Task: estimate the DFT (r2SCAN) result for the (110) surface of SrAuAg in Pnma (6.0 Å film).
Answer: calculated band gap 0.00 eV

Q: What does vdW-DF2 give for the (110) facet of BaPt2Sb2 in C2/m (19.1 Å film)?
A: The density of states within about 0.2 eV of the Fermi level is 0.525 states/eV per atom.

Task: estimate the DD-RSH-CAM result for BeNaAgSiSe4 in I-4.
Answer: calculated band gap 2.98 eV

Q: What does PET-MAD-S 1.6 (machine-learned potential) give for the (11-20) facet of Ca3La2 in R-3m (3.7 Å film)?
A: The surface energy is 0.69 J/m2.

Q: What does hybrid DFT (HSE06) give for the (100) facet of Ta5Ga3 in I4/mcm (10.2 Å film)?
A: The work function is 4.44 eV.

Q: What does hybrid DFT (HSE06) give for the (100) facet of CaBe2Ge2-type CeNi2As2 (6.3 Å film)?
A: The density of states within about 0.2 eV of the Fermi level is 0.526 states/eV per atom.

Task: estimate the r2SCAN+D3(BJ) result for an Y_{Zr} center in ZrTe2 in P63mc (25% Y).
Answer: lattice constant a 4.024 Å, lattice constant c 13.72 Å, mean distance from the doped site to its 6 nearest neighbours 3.029 Å and change in volume per atom 1.804 %

Task: estimate the PET-OMat-S (machine-learned potential) result for a Be_{i} (q = 0) center in SrBeSbH in P3m1 (72-atom cell, from the pure elements).
Answer: formation energy 2.25 eV

Task: estimate the HSE12s result for a (110)-oriented film of LaYAgCu (about 8 Å thick, with Au for the outermost Ag).
Answer: density of states within about 0.2 eV of the Fermi level 0.703 states/eV per atom

Task: estimate the MACE-MPA-0 (machine-learned potential) result for a V_{I} (q = 0) center (site 1 of 2) in Cs2NbClI5 in I4mm (36-atom cell, from the pure elements).
Answer: formation energy 1.21 eV

Task: estimate the DFT (r2SCAN) result for PbCd3Se3S in Cm.
Answer: electron effective mass 0.39 m_e

Task: estimate the r2SCAN+D3(BJ) result for the (100) facet of Nb2In5 in P4/mbm (10.0 Å film).
Answer: density of states within about 0.2 eV of the Fermi level 0.794 states/eV per atom

Q: What does DFT (PBEsol) give for C substituting for N in rock-salt ZrN in Fm-3m (1 in 16)?
A: The substitution energy is 1.72 eV.

Q: What does DFT (PBEsol) give for a Ta_{Ti} center in HfTiMoSi6 in P2 (1 in 4)?
A: The substitution energy is 0.25 eV.

Q: What does r2SCAN+rVV10 give for Sr4RuFe3O12 in P4/mmm?
A: The density of states within about 0.4 eV of the Fermi level is 0.156 states/eV per atom, the spin polarisation near the Fermi level is 18.46 % and the largest spin moment on one atom is 3.790 μB.

Task: estimate the DFT (r2SCAN) result for the (101) facet of Zr2Ir in I4/mcm (6.4 Å film).
Answer: surface energy 1.89 J/m2

Task: estimate the PET-OMat-S (machine-learned potential) result for Sc3Cu2Al in P4/mmm.
Answer: lowest optical phonon at the zone centre (negative if imaginary) 95.79 cm⁻¹

Task: estimate the optB88-vdW result for MgV2HfO6 in R3.
Answer: largest spin moment on one atom 1.855 μB

Task: estimate the DFT (PBEsol) result for a V_{As} (q = 0) center (site 3 of 5) in Al7As5Sb2 in R3m (42-atom cell, from the pure elements).
Answer: formation energy 3.92 eV

Task: estimate the DFT (PBEsol) result for the (001) facet of VNiGe in P21/m (6.7 Å film).
Answer: surface energy 1.51 J/m2

Q: What does PET-OMat-S (machine-learned potential) give for a V_{Ti} (q = 0) center (13-fold site) in Ti2Ru in P4/mmm (24-atom cell, Ti-rich)?
A: The formation energy is 2.85 eV.

Q: What does MACE-MPA-0 (machine-learned potential) give for a V_{C} (q = 0) center (site 1 of 2) in Zr8C3N2 in C2/m (26-atom cell, from the pure elements)?
A: The formation energy is 1.98 eV.

Q: What does DFT (r2SCAN) give for a (100) film of Y2Zn2Al (about 10 Å thick (on the ordered crystal's own axes))?
A: The density of states within about 0.2 eV of the Fermi level is 0.921 states/eV per atom.

Task: estimate the hybrid DFT (HSE06) result for a 2D sheet of W2ReMoS6Se2.
Answer: calculated band gap 0.00 eV